compound, space group, case, method, remark, surface formation energy [J/m²], measured
(100)-oriented ordered In0.2Ga0.4Al0.4Sb surface, Imm2, 8.9 Å thin film, PET-OMAD-S+D3(BJ) (machine-learned potential), -, 0.8, -
(100)-oriented Zr2PbSi surface, Pmn2_1, 8.0 Å thin film, DFT (PBE), -, 1.3, -
(110)-oriented CsTlClI surface, P4mm, 6.8 Å thin film, DFT-LDA, doubtful: it includes the strain energy of another functional's geometry, 0.1, -
(110)-oriented rock-salt tin(II) telluride surface, -, 6.8 Å thin film, MACE-MPA-0 (machine-learned potential), -, 0.4, -
(001)-oriented rutile titania surface, -, 5.9 Å thin film, r2SCAN meta-GGA, doubtful: it includes the strain energy of another functional's geometry, 1.3, "TiO2 (rutile, P42/mnm): mean surface energy 2.2 J/m² (calorimetry)"
(100)-oriented CoNi2Si6 surface, I4/mmm, 5.7 Å thin film, DFT (PBE), -, 1.5, -
Ga2AlP2As, P3m1, "(11-20) surface, 7.8 Å film", DFT (PBE), -, 0.7, -
(010)-oriented GaBO2S surface, Ima2, 18.0 Å thin film, DFT (PBE), doubtful: it includes the strain energy of another functional's geometry, 0.4, -
(100)-oriented ordered MgSe0.4Te0.6 surface, C2/m, 9.2 Å thin film, r2SCAN meta-GGA, -, 0.3, -
(010)-oriented TiWAl4 surface, Amm2, 9.6 Å thin film, DFT-LDA, doubtful: it includes the strain energy of another functional's geometry, 2.0, -
(100)-oriented ordered In0.4Al0.6P0.8As0.2 surface, Imm2, 8.0 Å thin film, DFT (PBEsol), -, 0.8, -
beta-Ga2O3, C2/m, "(100) surface, 6.0 Å film", PBE+D3, doubtful: it includes the strain energy of another functional's geometry, 0.8, -
(111)-oriented fluorite-type cobalt disilicide surface, -, 18.4 Å thin film, SevenNet-l3i5 (machine-learned potential), -, 1.3, -
Ge2STe, R3m, "(11-20) surface, 4.0 Å film", PET-OMat-S (machine-learned potential), -, 0.1, -
HfO2, P42/nmc, "(100) surface, 8.8 Å film", PBE+rVV10L, doubtful: it includes the strain energy of another functional's geometry, 1.7, -
(001)-oriented WMo2 surface, Fmmm, 20.0 Å thin film, DFT (PBEsol), -, 3.2, -
(010)-oriented Hf4CN surface, Cmmm, 11.3 Å thin film, SevenNet-l3i5 (machine-learned potential), -, 1.2, -
(010)-oriented Ti2N2O surface, Cmc2_1, 9.1 Å thin film, PW91, doubtful: it includes the strain energy of another functional's geometry, 1.4, -
(11-20)-oriented ordered AlP0.2As0.8 surface, R3m, 4.0 Å thin film, PET-OMat-S (machine-learned potential), -, 0.6, -
ZrPtSi2, Pmn21, "(010) surface, 11.6 Å film", DFT (PBE), -, 1.7, -
AlCu, R-3m, "(11-20) surface, 4.2 Å film", DFT (PBE), -, 1.2, -
(010)-oriented ordered Zr0.5Ti0.5Si surface, Pmc2_1, 15.4 Å thin film, DFT-LDA, doubtful: it includes the strain energy of another functional's geometry, 2.7, -
(0001)-oriented phenacite-type germanium(IV) nitride surface, -, 7.7 Å thin film, DFT (PBE), doubtful: it includes the strain energy of another functional's geometry, 2.0, -
(110)-oriented Ti2MoAl surface, Fm-3m, 6.7 Å thin film, MACE-MPA-0 (machine-learned potential), -, 1.9, -